First-principles data

Task: estimate the r²SCAN-D4//ωB97X-D3(BJ) result for the electron-induced loss of a singly charged hydrogen cation from gas-phase As(O)H2 leaving neutral As(O)H and 2 free electrons (remark: not checked against measurements).
Answer: 0 K thermochemical threshold energy 15.46 eV

Task: estimate the r²SCAN-D4/SMD//B3LYP-D4 result for the aqueous cleavage of the Si-N bond of SiCl(OH)2-NHSiH3 (a cluster model of nitride with leftover Cl) by water (associative reaction in pure water with 3 more waters included explicitly) (remark: this method missed its lab check; ωB97M-V's Si-N barriers are far below those from measured etch rates).
Answer: ΔG‡ at 25 °C (maximum rise in G from the reactants or any prior minimum) 47.2 kJ/mol and log10 of the reaction rate per bond in 1/s from the Eyring equation for pure water at 25 °C 4.5

Task: estimate the rev-vdW-DF2 result for CH3N(CH2)CH3 on Ir(111).
Answer: net adsorbate charge (Bader partitioning of the electron density) 0.05 e, work-function difference between the surface with and without the adsorbate, one adsorbate per 1.03 nm² -1.23 eV and highest harmonic wavenumber of the adsorbate 3030 1/cm

Task: estimate the r²SCAN+rVV10 + harmonic transition-state theory on rescaled r²SCAN geometries and vibrations result for O_i migration in TiSi [Pnma] (along [010], the fastest diffusion direction) (remark: not checked against measurements; most of the impurity would be trapped at vacancies, so a measured diffusivity would be lower).
Answer: log₁₀ D (D in m²/s) at 100 °C -15.8, log₁₀ D (D in m²/s) at 400 °C -11.7, log₁₀ D (D in m²/s) at 800 °C -9.9, effective activation energy of diffusivity, −kB d(ln D)/d(1/T), at 400 °C 0.67 eV and base-10 logarithm of the Arrhenius prefactor for diffusion in m²/s at 400 °C -6.7

Q: What does PBE0-D3(BJ)//ωB97X-D3(BJ) give for the gas-phase dissociative ionization e⁻ + SnH2(tBu) → SnH2 + tBu⁺ + 2 e⁻ (remark: not checked against measurements)?
A: The 0 K thermochemical threshold energy is 8.04 eV.

Task: estimate the ωB97M-V/C-PCM//B3LYP-D4 result for the aqueous cleavage of the P-O bond of PO(OH)2-OSi(OH)3 (a cluster model of phosphosilicate glass) by F⁻ (1 M etchant, 3 more waters treated explicitly, associative channel) (remark: this method missed its lab check).
Answer: free energy of the pre-reaction complex with respect to the isolated reactants at 25 °C -42.3 kJ/mol, activation free energy ΔG‡ from the isolated reactants to TS1 at 25 °C (H transfer with formation of the P-F bond) 68.1 kJ/mol, ΔG(INT) vs. separated reactants (adduct, 25 °C) 54.8 kJ/mol, Gibbs free energy ΔG at 25 °C of the second transition state, in which the P–O bond breaks and H is transferred, referenced to infinitely separated reactants 67.7 kJ/mol and Gibbs free energy of the product complex relative to the separated reactants at 25 °C -37.1 kJ/mol

Q: What does RPBE//rev-vdW-DF2 give for Mo(110) slab with an OH adsorbate layer (cell cross-section 1.12 nm^2) (remark: at best metastable in rev-vdW-DF2)?
A: The E_form per adsorbate (mean, 15.2 nm⁻², reference states H2O(g), H2(g)) is -0.50 eV.

Task: estimate the r²SCAN with spin–orbit coupling result for Ti2PbC MAX phase (remark: not checked against measurements).
Answer: ρ₀λ product along a (constant mean free path approximation) 9.80 ×10⁻¹⁶ Ω m², (ρ₀λ)_c, constant mean free path 53.0 ×10⁻¹⁶ Ω m² and orientation-averaged ρ₀λ figure of merit in the constant-mean-free-path approximation 13.5 ×10⁻¹⁶ Ω m²

Q: What does a collision-limit estimate on ωB97M-V//PBE0-D3(BJ) give for the gas-phase reaction Al(SiH3)3 → Al(SiH3)2 + SiH3 (remark: not checked against measurements)?
A: The log₁₀ of the upper-bound high-pressure-limit rate coefficient in s⁻¹ at 200 °C is -14.1, the log₁₀ of the upper-bound high-pressure-limit rate coefficient in s⁻¹ at 300 °C is -8.7 and the log₁₀ of the upper-bound high-pressure-limit rate coefficient in s⁻¹ at 400 °C is -4.8.

Task: estimate the LAK on r²SCAN geometries result for SiGe (F-43m) with In on 1.56% of the Si sites (3.7×10²⁰ cm⁻³) (ordered alloy, periodic array of neutral dopants, at the undoped r2SCAN lattice, no spin-orbit coupling) (remark: not checked against measurements).
Answer: energy shift upon doping of the lowest component of the split valence band maximum -0.419 eV, weight of the lowest split VBM level in the spectral function 15 %, shift of the second-lowest VBM sublevel (doped − undoped) 0.132 eV and spectral weight carried by the second-lowest component of the split valence band maximum 83 %

Task: estimate the DD-r²SCAN result for the H_i defect in quartz (SiO2) [P3_221] (energetically preferred configuration in each charge state) (remark: not checked against measurements).
Answer: transition level ε(+1/-1) measured from the VBM 6.89 eV, d(ET − EV)/dp, +1/-1 level 61 meV/GPa and pressure coefficient of the (+1/-1) transition level relative to the conduction band, as depth below the CBM 68 meV/GPa

Task: estimate the detailed balance with unit sticking on rev-vdW-DF2 result for SiCl2 adsorbate on the silicon-terminated (112) face of tetragonal-phase WSi2 (remark: this method missed its lab check on binding energies).
Answer: log10 of the rate constant for desorption in s⁻¹ at 200 °C -5.4, log10 of the rate constant for desorption in s⁻¹ at 300 °C -1.5 and log10 of the rate constant for desorption in s⁻¹ at 400 °C 1.2

Task: estimate the r²SCAN on HSE06 geometries result for the N_i defect in BN [F-43m] (charge 0, spin 1/2, about D2 symmetry, nucleus: B with 4 N at 1.53 to 1.57 Å, 3.58 Å from the atom with the most spin, mean of 4 alike).
Answer: ¹¹B quadrupolar coupling constant CQ 0.20 MHz and ∫(ρ↑ − ρ↓) dV over the atom's Voronoi cell 0.008 electrons

Q: What does HSE06 on r²SCAN geometries give for an O atom (bonded to 3 In and 1 Ga; 2.96 Å from the defect) at interstitial H (charge -1; as H on metal; nearest metals Zn at 1.7 Å, In at 1.8 Å, Ga at 3.0 Å, Zn at 3.0 Å and Ga at 3.5 Å) in amorphous InGaZnO4 (cooled at 270 K/ps) (remark: such values missed their lab check; a learned potential made the glass; usually not the lowest form at this charge)?
A: The oxygen-17 quadrupolar coupling C_Q is -2.53 MHz.

Q: What does r²SCAN + T-matrix and Boltzmann transport give for the Sb_Be defect in alpha-BeO (+1 charge state, excluding phonon scattering by free carriers, isotropic average) (remark: this method missed its lab check on dopants that give free carriers; the defect's scattering is probably a little low)?
A: The defect density threshold for 10% suppression of κph at T = 300 K is 3.5e+18 per cm³ and the defect density threshold for 50% suppression of κph at T = 300 K is 3.9e+19 per cm³.

Task: estimate the r²SCAN+rVV10 result for a free-standing (100) film of 8 cation layers cut from monoclinic (P21/c) HfO2 (bare) (remark: not checked against measurements).
Answer: surface energy γ (mean of both faces) 2.20 J/m2, E − E(bulk monoclinic P21/c) 467.3 meV per cation and magnitude of the vacuum-level offset between the two faces 0.00 eV

Task: estimate the harmonic transition-state theory on r²SCAN+rVV10//rev-vdW-DF2 result for Al(Me-amd)(C2H5)* → Al(Me-amd)* + C2H5* on the Al/Ni-terminated NiAl(110) surface (Me-amd: N,N'-dimethylacetamidinate) (remark: the same calculation in rev-vdW-DF2 missed its lab check on barriers).
Answer: log10 of the rate constant of the forward reaction in s⁻¹ at 200 °C 4.3, log10 of the rate constant of the forward reaction in s⁻¹ at 300 °C 5.9, log10 of the rate constant of the forward reaction in s⁻¹ at 400 °C 7.0 and log10 of the reverse rate constant in s⁻¹ at 300 °C, per site at unit coverages 9.6

Q: What does HISS give for N on O's site in amorphous In-Ga-Zn oxide (In:Ga:Zn = 3:1:1) (mean over sites) (remark: a learned potential made the glass; not checked against measurements, and a related check on crystals missed; the sites that gave a value needn't be typical)?
A: The reaction energy for filling the oxygen vacancy with ½N2 (charge state +2 → -1, Fermi level at the CBM, negative if favorable) is 0.17 eV.

Q: What does PBE0-D3(BJ)//ωB97X-D3(BJ) give for the gas-phase dissociative ionization e⁻ + GeMeBr2 → GeMeBr⁺ + Br + 2 e⁻ (remark: not checked against measurements)?
A: The 0 K thermochemical threshold energy is 10.74 eV.

Q: What does DFT-PBEsol give for randomly placed Si atoms on Ta sites in Ta2N [P-3m1] (3.0 defects per 100 lattice sites, i.e. 5% of the Ta sublattice) (remark: many defects may have changed form on relaxing)?
A: The g(EF), electronic density of states per atom at the Fermi level is 0.38 states/(eV atom).

Q: What does r²SCAN-D4//ωB97X-D3(BJ) give for the gas-phase dissociative ionization e⁻ + Zr(NMe2)3 → Zr(NMe2)2 + NMe2⁺ + 2 e⁻ (remark: not checked against measurements; a ground state's spin is unsure; the ion is taken intact, though it has a lower isomer)?
A: The 0 K thermochemical threshold energy is 12.32 eV.

Q: What does transition-state theory on r²SCAN+rVV10 give for MoO2Br2 adsorbed on bare C54-phase TiSi2(001) (simulation cell cross-section 1.57 nm²) (remark: not checked against measurements; includes a rearrangement of the surface; the slab has a lower form)?
A: The Arrhenius parameter Ea of molecular desorption at 250 °C is 5.71 eV, the log10 of the desorption prefactor of the molecularly adsorbed species in s⁻¹ at 250 °C is 19.3, the log10(k_des/s⁻¹) for molecular desorption at 150 °C is -48.7, the log10(k_des/s⁻¹) for molecular desorption at 250 °C is -35.7, the log10(k_des/s⁻¹) for molecular desorption at 350 °C is -26.9 and the log10(k_des/s⁻¹) for molecular desorption at 450 °C is -20.5.

Q: What does transition-state theory on ωB97M-V//r²SCAN+rVV10 give for the reaction SiHCl(g) + H* → SiH2Cl* (insertion in a surface bond) at a surface Ge atom next to Si on H-covered Si(001)-2×1 (2.36 nm² cell) (remark: not checked against measurements; a lower path may exist)?
A: The log10 of the reaction rate per free site in s⁻¹ from the gas at 1 Torr and 400 °C is 3.7, the log10 of the reaction rate per free site in s⁻¹ from the gas at 1 Torr and 600 °C is 3.3, the log10 of the reaction rate per free site in s⁻¹ from the gas at 1 Torr and 800 °C is 3.1, the log10 of the reaction rate per free site in s⁻¹ from the gas at 1 Torr and 1000 °C is 3.0, the log10 k (s⁻¹) for barrier crossing from the adsorbed state, 400 °C is 9.7 and the log10 k (s⁻¹) for barrier crossing from the adsorbed state, 600 °C is 10.5.

Task: estimate the DLPNO-CCSD(T)/CBS//B3LYP-D4 plus ωB97M-V/SMD solvation with no outer waters result for the reaction [Al(H2O)6]³⁺ + CH3O3S⁻ ⇌ [Al(CH3O3S)(H2O)5]²⁺ + H2O in aqueous solution (ligand, in any protonation state: methanesulfonate) (remark: the same calculation in ωB97M-V/SMD missed its lab check; the method's mean absolute error on like measurements is 9.5 log units).
Answer: log K for binding at 25 °C 4.8